Simulation summary

Task: estimate the LAK on r²SCAN geometries result for a Ga atom (neighbours O at 1.85, 1.86 and 1.87 Å; H at 1.93 Å; nearest metal Ga at 2.71 Å; 1.65 Å from the defect) at an O vacancy holding one H (charge 0; as H on metal; the missing O was bonded to 3 Ga; nearest metals Ga at 1.6 Å, Ga at 1.8 Å, Ga at 2.0 Å, Ga at 3.2 Å and Ga at 3.4 Å) in amorphous form of Ga2O3 (remark: not checked against measurements; a learned potential made the glass; the isotropic part lacks core polarization; this form is never the stable one in HSE06).
Answer: a_iso for ⁶⁹Ga 1211 MHz, gallium-69 principal hyperfine value of least magnitude 1162 MHz, ⁶⁹Ga hyperfine principal value (intermediate in magnitude) 1166 MHz and ⁶⁹Ga hyperfine coupling A_zz (largest-magnitude principal value) 1304 MHz

Task: estimate the HSE06 on r²SCAN geometries result for a Ga atom (neighbours O at 1.83, 1.87 and 1.95 Å; nearest metal Ga at 2.76 Å; 1.83 Å from the defect) with the most spin in its sphere at an O vacancy (charge +1; the missing O was bonded to 3 In and 1 Ga; nearest metals Ga at 1.8 Å, In at 2.3 Å, In at 2.5 Å, In at 2.7 Å and Ga at 3.3 Å) in amorphous InGaZnO4 of low density (5.53 g/cm³) (remark: not checked against measurements; a learned potential made the glass; this method's Ga and In couplings were 30 to 70% too small in two measured radicals; the isotropic part lacks core polarization; this form is never the stable one in HSE06).
Answer: a_iso for ⁶⁹Ga 2908 MHz, gallium-69 principal hyperfine value of least magnitude 2828 MHz, ⁶⁹Ga hyperfine principal value (intermediate in magnitude) 2831 MHz and ⁶⁹Ga hyperfine coupling A_zz (largest-magnitude principal value) 3065 MHz

Task: estimate the HSE06 on r²SCAN geometries result for a Ga atom (neighbours O at 1.81, 1.85, 1.93 and 1.97 Å; nearest metal Ga at 3.07 Å; 2.13 Å from the defect) at an O vacancy (charge +1; the missing O was bonded to 1 Ga and 3 Zn; nearest metals Zn at 1.9 Å, Zn at 2.0 Å, Zn at 2.1 Å, Ga at 2.1 Å and Ga at 3.2 Å) in a-GaZnO (Ga:Zn = 1:1) (remark: not checked against measurements; a learned potential made the glass; this method's Ga and In couplings were 30 to 70% too small in two measured radicals; the isotropic part lacks core polarization; this form is never the stable one in HSE06).
Answer: a_iso for ⁶⁹Ga 55.1 MHz, gallium-69 principal hyperfine value of least magnitude 50.9 MHz, ⁶⁹Ga hyperfine principal value (intermediate in magnitude) 51.4 MHz and ⁶⁹Ga hyperfine coupling A_zz (largest-magnitude principal value) 63.1 MHz

Q: What does HSE06 on r²SCAN geometries give for a Ga atom (neighbours O at 1.81, 1.82 and 2.00 Å; nearest metal Ga at 2.65 Å; 2.53 Å from the defect) with the most spin in its sphere at an O vacancy holding one H (charge 0; as H on metal; the missing O was bonded to 2 Ga and 2 Zn; nearest metals Zn at 1.7 Å, Ga at 2.1 Å, Zn at 2.4 Å, Ga at 2.5 Å and Ga at 3.5 Å) in a-GaZnO (Ga:Zn = 2:1) (remark: not checked against measurements; a learned potential made the glass; this method's Ga and In couplings were 30 to 70% too small in two measured radicals; the isotropic part lacks core polarization; this form is never the stable one in HSE06)?
A: The a_iso for ⁶⁹Ga is 1658 MHz, the gallium-69 principal hyperfine value of least magnitude is 1593 MHz, the ⁶⁹Ga hyperfine principal value (intermediate in magnitude) is 1599 MHz and the ⁶⁹Ga hyperfine coupling A_zz (largest-magnitude principal value) is 1783 MHz.

Task: estimate the LAK on r²SCAN geometries result for a Ga atom (neighbours O at 1.78, 1.86 and 1.87 Å; nearest metal Ga at 2.88 Å; 1.71 Å from the defect) with the most spin in its sphere at an O vacancy (charge +1; the missing O was bonded to 2 Ga and 1 Zn; nearest metals Ga at 1.7 Å, Ga at 1.7 Å, Zn at 2.2 Å, Zn at 2.7 Å and Zn at 3.6 Å) in a-GaZnO (Ga:Zn = 1:2) (remark: not checked against measurements; a learned potential made the glass; the isotropic part lacks core polarization; this form is never the stable one in HSE06).
Answer: a_iso for ⁶⁹Ga 842 MHz, gallium-69 principal hyperfine value of least magnitude 780 MHz, ⁶⁹Ga hyperfine principal value (intermediate in magnitude) 784 MHz and ⁶⁹Ga hyperfine coupling A_zz (largest-magnitude principal value) 961 MHz

Task: estimate the HSE06 on r²SCAN geometries result for a Ga atom (neighbours O at 1.85, 1.85, 1.86 and 1.87 Å; nearest metal Ga at 2.75 Å; 4.58 Å from the defect) at an O vacancy (charge +1; the missing O was bonded to 3 Ga; nearest metals Ga at 1.7 Å, Ga at 1.7 Å, Ga at 1.9 Å, Ga at 3.2 Å and Zn at 3.3 Å) in amorphous Ga-Zn oxide (Ga:Zn = 5:1) (remark: not checked against measurements; a learned potential made the glass; this method's Ga and In couplings were 30 to 70% too small in two measured radicals; the isotropic part lacks core polarization; this form is never the stable one in HSE06).
Answer: a_iso for ⁶⁹Ga 74.7 MHz, gallium-69 principal hyperfine value of least magnitude 72.2 MHz, ⁶⁹Ga hyperfine principal value (intermediate in magnitude) 72.4 MHz and ⁶⁹Ga hyperfine coupling A_zz (largest-magnitude principal value) 79.5 MHz

Q: What does r2SCAN give for a Ga atom (neighbours O at 1.81, 1.84 and 1.95 Å; nearest metal Zn at 2.95 Å; 1.67 Å from the defect) with the most spin in its sphere at an O vacancy (charge +1; the missing O was bonded to 1 In, 2 Ga and 1 Zn; nearest metals Ga at 1.7 Å, Zn at 2.0 Å, Ga at 2.3 Å, In at 2.4 Å and Ga at 3.5 Å) in amorphous multicomponent oxide with In, Ga and Zn cations in a mole ratio of 1:4:1 (remark: not checked against measurements; a learned potential made the glass; this method's Ga and In couplings were 30 to 70% too small in two measured radicals; the isotropic part lacks core polarization; this form is never the stable one in HSE06)?
A: The a_iso for ⁶⁹Ga is 1732 MHz, the gallium-69 principal hyperfine value of least magnitude is 1660 MHz, the ⁶⁹Ga hyperfine principal value (intermediate in magnitude) is 1661 MHz and the ⁶⁹Ga hyperfine coupling A_zz (largest-magnitude principal value) is 1874 MHz.

Task: estimate the HSE06 on r²SCAN geometries result for a Ga atom (neighbours O at 1.84, 1.85, 1.86 and 1.87 Å; nearest metal Ga at 3.07 Å; 4.65 Å from the defect) at an O vacancy (charge +1; the missing O was bonded to 1 In and 2 Ga; nearest metals Ga at 1.5 Å, Ga at 2.0 Å, In at 2.5 Å, Ga at 3.3 Å and Ga at 3.6 Å) in amorphous In-Ga oxide (In:Ga = 1:5) (remark: not checked against measurements; a learned potential made the glass; this method's Ga and In couplings were 30 to 70% too small in two measured radicals; the isotropic part lacks core polarization; this form is never the stable one in HSE06).
Answer: a_iso for ⁶⁹Ga 33.7 MHz, gallium-69 principal hyperfine value of least magnitude 32.3 MHz, ⁶⁹Ga hyperfine principal value (intermediate in magnitude) 32.7 MHz and ⁶⁹Ga hyperfine coupling A_zz (largest-magnitude principal value) 36.1 MHz

Task: estimate the LAK on r²SCAN geometries result for a Ga atom (neighbours O at 1.83, 1.85, 1.95 and 1.96 Å; nearest metal Zn at 2.91 Å; 7.13 Å from the defect) at an O vacancy holding one H (charge 0; as H on metal; the missing O was bonded to 2 Ga and 1 Zn; nearest metals Ga at 1.9 Å, Zn at 1.9 Å, Ga at 2.5 Å, Ga at 3.2 Å and In at 3.4 Å) in amorphous multicomponent oxide with In, Ga and Zn cations in a mole ratio of 1:3:2 (remark: not checked against measurements; a learned potential made the glass; the isotropic part lacks core polarization; this form is never the stable one in HSE06).
Answer: a_iso for ⁶⁹Ga 38.5 MHz, gallium-69 principal hyperfine value of least magnitude 37.0 MHz, ⁶⁹Ga hyperfine principal value (intermediate in magnitude) 37.2 MHz and ⁶⁹Ga hyperfine coupling A_zz (largest-magnitude principal value) 41.2 MHz